With HSE06-D3(BJ)//r2SCAN+rVV10, we obtain for the reaction Si-H* + HfCl4 → Si-HfCl3* + HCl (ligand exchange on a hydrogen-ended surface) on Si(110) terminated by one H atom per outermost Si atom (1.25 nm² surface cell) (remark: not checked against measurements) a ΔE‡ (from the adsorbed state) of 1.98 eV, a relative energy of the transition state (zero = separated reactants) of 1.45 eV, a reverse barrier from the adsorbed products of 0.37 eV and an overall reaction barrier, maximum energy rise from any state to a subsequent state, including product desorption of 1.98 eV.
With ωB97M(2) with measured sublimation enthalpies, we obtain for the reaction Ru(CH2CHCH2)2(cod)(g) + 14 HCOOH(g) → Ru(s) + 28 CO(g) + 25 H2(g) (cod: 1,5-cyclooctadiene) (remark: the same calculation in ωB97M-V missed its lab check) a 298 K reaction enthalpy of 21.51 eV.
With ωB97M-V//ωB97X-D3(BJ), we obtain for the product complex of the gas-phase protolysis Pt(acac)2 + HI → Pt(acac)I + Hacac (singlet; Hacac: acetylacetone (enol), acac: acetylacetonate) (remark: not checked against measurements) an enthalpy change from the free reactants at 298 K of -69.7 kJ mol⁻¹.
Calculations on a calcium-on-hafnium substitution (CaHf) in monoclinic HfO2 (most favourable atomic arrangement for each defect charge) with DD-r2SCAN (remark: not checked against measurements) yield a lowest diagonal component of the elastic dipole tensor in its principal axes, for charge state -2 and a Fermi level at the valence band edge (positive if it swells the crystal) of 8.1 eV, an intermediate principal double-force moment of the defect (elastic dipole, positive = expansive), charge -2, Fermi level at the top of the valence band of 10.1 eV and a largest principal value of the elastic dipole tensor in charge state -2 with the Fermi level at the VBM (positive for lattice expansion) of 19.0 eV.
With CCSD(T)//ωB97X-D3(BJ), we obtain for gas-phase silyl group transfer between HfI4 and Si2H6 producing Hf(SiH3)I3 and SiH3I (remark: not checked against measurements; its basis overbinds saddles with such heavy atoms, so the barrier is probably too low) a H(TS) − H(separated reactants) at 298 K on the singlet (S = 0) surface of 135.3 kJ mol⁻¹.
With harmonic transition-state theory on RPBE//rev-vdW-DF2, we obtain for the reaction Ta(N(CH3)2)3(NH2)* → Ta(N(CH3)2)2(NH2)* + N(CH3)2* on N-terminated ε-TaN(10-11) a log10 of the rate constant of the forward reaction in s⁻¹ at 200 °C of 10.4, a log10 of the rate constant of the forward reaction in s⁻¹ at 300 °C of 11.1, a log10 of the rate constant of the forward reaction in s⁻¹ at 400 °C of 11.5 and a log10(k_rev/s⁻¹) at 300 °C, per site at unit coverages of -0.5.
Calculations on a tin-on-arsenic substitution (SnAs) in gallium arsenide GaAs (charge state -1) with r2SCAN yield an isotropic on-site force constant of Sn of 12.5 eV/Å².
Calculations on the etch step HF(g) → F (on 1 In) + H (on 1 O) (HF splitting its H-F bond, starting over Zn and O) on amorphous InGaZnO4 with 6.9 OH per nm² (1.16 nm² cell) with r2SCAN+rVV10 (remark: one patch of a glass that a learned potential made; the surface is metastable, as it has a lower form) yield a Bader charge of the reacting Zn atom at the transition state of 1.31 e, a Bader charge of the reacting O atom at the transition state of -1.32 e, a Bader charge of the reacting F atom at the transition state of -0.79 e and a Bader charge of the reacting H atom at the transition state of 0.70 e.
Calculations on an interstitial phosphorus atom (P_i) in intermetallic NiAl (Pm-3m) with r2SCAN (remark: may depend on the cell's size) yield an Ω_rel (supercell size: 216 sites) of 24.6 Å3 and a shortest defect–Ni distance of 2.07 angstrom.
With r2SCAN, we obtain for an O atom (bonded to 4 In; 3.68 Å from the defect) at an O vacancy (charge 0; the missing O was bonded to 3 In; nearest metals In at 1.8 Å, In at 2.2 Å, In at 2.3 Å, In at 2.8 Å and Ga at 3.8 Å) in amorphous In-Ga-O with In:Ga = 3:1 (remark: not checked against measurements; a learned potential made the glass; with the core hole its sign may differ) an initial-state chemical shift of the O 1s binding energy from its mean in the defect-free film of 0.27 eV and an O 1s binding energy shift in the initial-state approximation, relative to the same atom without the defect of 0.08 eV.
With a collision-limit estimate on PBE0-D3(BJ), we obtain for the gas-phase reaction ZnMe(NEtMe) → Zn(NEtMe) + Me (remark: not checked against measurements) a log10 k_∞ (s⁻¹), upper bound, 200 °C of -15.9, a log10 k_∞ (s⁻¹), upper bound, 300 °C of -9.9 and a log10 k_∞ (s⁻¹), upper bound, 400 °C of -5.7.
Calculations on atomic F adsorbed on Mo(110), with half a layer of O in threefold hollows (2×1) (coverage of 0.89 × 10¹⁴ cm⁻²) with vdW-DF2 (remark: not checked against measurements) yield an E_ad (negative values indicate attraction to the surface) of -4.62 eV and a binding energy relative to ½ F2 (negative = more stable than ½ F2) of -3.70 eV.
Calculations on a nitrogen-on-oxygen substitution paired with a nitrogen-on-oxygen substitution (NO–NO) in low quartz (O2Si) (charge +1, spin 1/2, about C1 symmetry, nucleus: N with 1 N at 1.38 Å and 2 Si at 1.85 to 1.86 Å, part of the defect, 1.38 Å from the atom with the most spin) with r2SCAN on HSE06 geometries yield a quadrupolar coupling constant C_Q for nitrogen-14 of 4.02 MHz and an integrated spin magnetization in the atom's Voronoi volume of 0.447 electrons.
Calculations on an adlayer of CHC on Si-terminated CoSi2(111) (1.12 nm² cell) with rev-vdW-DF2 yield a work function at a coverage of 0.9 per nm² of 4.92 eV, a Bader net charge per adsorbed species (mean) at 0.9/nm² of -1.49 e, a work function at a coverage of 2.7 per nm² of 4.56 eV, a Bader net charge per adsorbed species (mean) at 2.7/nm² of -1.51 e, a work function at a coverage of 3.6 per nm² of 4.47 eV and a Bader net charge per adsorbed species (mean) at 3.6/nm² of -1.52 e.
With DD-r2SCAN, we obtain for Si on Ga's site next to a vacancy of Ga in CuAu-I ordered InGaAs2 (P-4m2) (an ordered alloy, in its lowest form at each charge) (remark: not checked against measurements) a lowest diagonal component of the elastic dipole tensor in its principal axes, for charge state -1 and a Fermi level at the valence band edge (positive if it swells the crystal) of -9.3 eV, an intermediate principal double-force moment of the defect (elastic dipole, positive = expansive), charge -1, Fermi level at the top of the valence band of -6.2 eV and a largest principal value of the elastic dipole tensor in charge state -1 with the Fermi level at the VBM (positive for lattice expansion) of -3.9 eV.
Calculations on the reaction [C4H7O]* + Mo(CO)6 → [C4H7O]Mo(CO)5* + CO at a full inhibitor layer of butanal (bound by butanal → C4H7O* + ½ H2; 4.0 per nm²) on bare W(110) (1.48 nm² cell) with r2SCAN+rVV10 (remark: not checked against measurements; the separated products may be too high) yield a ΔE_r for non-interacting reactants going to non-interacting products of 1.37 eV.
Calculations on an O atom (bonded to 3 In and 1 Zn; 2.67 Å from the defect) at an O vacancy holding two H (charge 0; as two H on metals; the missing O was bonded to 3 In and 1 Zn; nearest metals In at 1.9 Å, In at 2.5 Å, In at 2.5 Å, Zn at 2.6 Å and In at 3.6 Å) in amorphous indium gallium zinc oxide with an atomic ratio of In:Ga:Zn = 5:1:3 with HSE06 on r2SCAN geometries (remark: such values missed their lab check; a learned potential made the glass) yield a C_Q(¹⁷O) of -3.35 MHz.
Calculations on a Ga atom (bonded to 3 As at 2.39 to 2.42 Å; 3.1 Å from the defect's centre; 6.1 Å into the In0.5Ga0.5As from the interface) at an As vacancy (charge +1; 7.9 Å into the In0.5Ga0.5As from the interface) in a stack of Al2O3 film on a cation-terminated (001) In0.5Ga0.5As substrate with r2SCAN ΔSCF on HSE06 geometries (remark: atoms' shifts narrowly missed their lab check; one small model of the interface; the alloy is an ordered stand-in) yield a Ga 2p binding energy shift referenced to the average in the interior of defect-free In0.5Ga0.5As of 0.62 eV.
Calculations on the gas-phase reaction TeMe(OH) → TeMe + OH with a collision-limit estimate on ωB97M-V//PBE0-D3(BJ) (remark: not checked against measurements; spin-orbit coupling is treated only roughly) yield a log10 k_∞ (s⁻¹), upper bound, 200 °C of -11.4, a log10 k_∞ (s⁻¹), upper bound, 300 °C of -6.5 and a log10 k_∞ (s⁻¹), upper bound, 400 °C of -3.0.
Calculations on gadolinium-doped wurtzite Al0.67Sc0.33N (2.08% of cation sites) (zero stress, single Al31Sc16GdN48 SQS, homogeneous polarization switching via the nonpolar h-BN-like phase) with LDA yield a half the switched polarization along c of 107.1 μC cm⁻².
Calculations on an interstitial argon atom (Ar_i) in indium arsenide InAs with DD-RSH-CAM (remark: a lower state may be missing; this method missed its lab check) yield an only stable charge state of 0.00 e.
With DD-RSH-CAM, we obtain for a magnesium-on-germanium substitution (MgGe) in GeSi3 (P-4m2) (ordered alloy) (remark: a charge may not be stable; this method missed its lab check) a lowest stable defect charge state of -2 e.
Calculations on a Ti atom (bonded to 2 O at 1.81 to 2.21 Å and 4 N at 2.06 to 2.22 Å; 2.2 Å from the defect's centre; in the electrode's outer plane) at an N vacancy (in the electrode's outer plane) in a stack of monoclinic ZrO2(010) between TiN(001) electrodes with 5.5 more O per nm² with PBEsol ΔSCF on r2SCAN geometries (remark: atoms' shifts narrowly missed their lab check; one small model of the interface; includes a wider rearrangement of the stack; atoms move off their sites) yield a XPS binding-energy shift of Ti 2p from the same atom's defect-free value of -0.48 eV, a Ti 2p initial-state shift referenced to the same atom without the defect of -0.46 eV and a Ti 2p chemical shift due to final-state effects, relative to the same atom in the defect-free system of -0.02 eV.
Calculations on zb-GaN:Ca,Hf with Ca on 25% and Hf on 25% of cation sites (zero external stress, random alloy modelled by one Ga24Ca12Hf12N48 SQS) with r2SCAN+rVV10 yield an ECN(N) of 3.5 and an average bond distance of N to its bonded neighbors of 2.027 angstrom.